Calculated properties

DFT-LDA gives gallium incorporated on the indium sublattice in In2Ti5N3 (R-3m) (substituted fraction x = 1/8) a density of states N(E) averaged over approximately E_F ± 0.4 eV of 0.521 states/eV per atom.
TM gives neutral antisite strontium on the yttrium sublattice (site 3 of 3) in In4Y3Sr (P4/mmm) (cell size N_atoms = 32) a density of states N(E) averaged over approximately E_F ± 0.4 eV of 0.594 states/eV per atom.